DFT results

r²SCAN+rVV10 gives Cr1 Se2 Te4 W2 (space group P3m1) (spins alternating (10-10) planes) a DOS near E_F (about ±0.4 eV) of 0.355 states/eV per atom and a maximum site-projected spin moment of 2.639 μ_B.

DFT (PBEsol) predicts that Bi1 In2 Ni3 (space group P6_3/mmc) has a DOS near E_F (about ±0.4 eV) of 0.540 states/eV per atom and a configurational energy (P-6m2 ordering taken as zero) of 7.587 meV per atom.

optB86b-vdW predicts that Ir1 Mg2 Pt9 (space group P4/mmm) has a DOS near E_F (about ±0.4 eV) of 0.972 states/eV per atom and a spin polarization P close to the Fermi level of -0.60 %.

DFT (r2SCAN) gives Zr4FeN2 (space group Cmcm) (spins ferromagnetic) a DOS near E_F (about ±0.4 eV) of 0.475 states/eV per atom and a spin polarization P close to the Fermi level of 6.55 %.

DFT (PBEsol) predicts that Au2 Ru3 Sc6 (space group Immm) has a DOS near E_F (about ±0.4 eV) of 0.513 states/eV per atom.

hybrid DFT (HSE06) gives As2 La8 S3 Sb3 (space group C2/m) (+1% uniaxial strain along [001], other dimensions held) a DOS near E_F (about ±0.4 eV) of 0.304 states/eV per atom, an E_strain of 1.082 meV per atom and a uniaxial normal stress (compression negative) of 1.145 GPa.

DFT (r2SCAN) predicts that Al1 Mg3 Pd4 (space group P4/mmm) (P4/mmm order with 33% unlike pairs) has a DOS near E_F (about ±0.4 eV) of 0.350 states/eV per atom.

HSE12 gives Fe1 Pd1 Sb1 (space group P4/nmm) (spins up-down-up-down) a DOS near E_F (about ±0.4 eV) of 0.279 states/eV per atom and a maximum site-projected spin moment of 3.298 μ_B.

DFT (PBEsol) gives Co10 Mn8 Ni1 Pd1 (space group I4/mmm) (-2.4% biaxial strain in the (001) plane) a DOS near E_F (about ±0.4 eV) of 1.153 states/eV per atom, a spin polarization P close to the Fermi level of 26.19 %, a maximum site-projected spin moment of 2.654 μ_B, an E_strain of 10.02 meV per atom and a half-trace of the in-plane stress tensor (compression negative) of -5.855 GPa.

DFT (PBEsol) predicts that Ag3 Al4 Ni6 Rh3 (space group Cm) has a DOS near E_F (about ±0.4 eV) of 0.895 states/eV per atom.

DFT (r2SCAN) gives Gd3TiO (space group P-4m2) a DOS near E_F (about ±0.4 eV) of 0.926 states/eV per atom, a spin polarization P close to the Fermi level of 5.06 % and a maximum site-projected spin moment of 7.159 μ_B.

r²SCAN+rVV10 gives Nb2 S7 Se1 Sn2 (space group P3m1) (at 1 GPa) a DOS near E_F (about ±0.4 eV) of 0.339 states/eV per atom.

DFT (PBEsol) predicts that La3 Mn1 Sb5 (space group P6_3/mcm) has a DOS near E_F (about ±0.4 eV) of 0.511 states/eV per atom, a spin polarization P close to the Fermi level of 16.41 % and a maximum site-projected spin moment of 3.203 μ_B.

rev-vdW-DF2 gives C5 Si6 Sn1 (space group P3m1) a DOS near E_F (about ±0.4 eV) of 0.242 states/eV per atom.

DFT (r2SCAN) predicts that As6 Mo1 Ta1 W4 (space group P3m1) (-1.6% uniaxial strain along [0001]) has a DOS near E_F (about ±0.4 eV) of 0.915 states/eV per atom, an E_strain of 2.897 meV per atom and a uniaxial normal stress (compression negative) of -3.864 GPa.

optB88-vdW gives Al11 Ti5 (space group P4mm) (+3.6% uniaxial strain along [110], other dimensions held) a DOS near E_F (about ±0.4 eV) of 0.492 states/eV per atom.

DFT-LDA gives Pt2 S2 Se4 V1 (space group P3m1) (no spin) a DOS near E_F (about ±0.4 eV) of 0.445 states/eV per atom.

DFT (r2SCAN) gives Fe1 O9 Ru1 Sr3 Zr1 (space group P3m1) a DOS near E_F (about ±0.4 eV) of 0.195 states/eV per atom, a spin polarization P close to the Fermi level of -93.84 % and a maximum site-projected spin moment of 1.635 μ_B.

vdW-DF-cx gives Fe1 Ir7 (space group Fm-3m) a DOS near E_F (about ±0.4 eV) of 0.974 states/eV per atom and a maximum site-projected spin moment of 2.531 μ_B.

DFT (r2SCAN) gives TiCr2AlC2 (chromium titanium aluminum carbide) (space group P6_3/mmc) (at 20 GPa) a DOS near E_F (about ±0.4 eV) of 0.488 states/eV per atom, a spin polarization P close to the Fermi level of 34.71 % and a maximum site-projected spin moment of 1.312 μ_B.

DFT (r2SCAN) gives Ni1 Ru7 Si6 V2 (space group Fmm2) (-0.75% biaxial strain in the (001) plane) a DOS near E_F (about ±0.4 eV) of 0.488 states/eV per atom, an E_strain of 2.191 meV per atom and a half-trace of the in-plane stress tensor (compression negative) of -3.551 GPa.

mTASK predicts that Ca1 Ni1 O1 S1 (space group Cmc2_1) has a DOS near E_F (about ±0.4 eV) of 0.710 states/eV per atom.

WC predicts that LiNa2F4 (space group Fd-3m) has a DOS near E_F (about ±0.4 eV) of 1.788 states/eV per atom.

DFT (r2SCAN) gives Fe7 Pd5 Pt2 (space group P4/mmm) (on the lattice of Fe7Pt2Ni5) a DOS near E_F (about ±0.4 eV) of 0.496 states/eV per atom, a spin polarization P close to the Fermi level of -50.86 % and a maximum site-projected spin moment of 2.991 μ_B.